compound & system & theory & remark & energy of the activated complex relative to the reactant in the gas phase [eV] \\
\hline
the reaction Mo(C6H6)2* → Mo(cyclo[CCHCHCHCHCH])(C6H6)* + H* on Mo(110) precovered with 9.1 NH per nm² & 1.75 nm² cell & r²SCAN+rVV10//rev-vdW-DF2 & the same calculation in rev-vdW-DF2 missed its lab check on clean surfaces' barriers; the barrier may be too high, as the path starts above the reactants' lowest state; the layer rearranges into a higher form than its reference, and a lower one may exist; any barrier to entering the layer is left out & -0.68 \\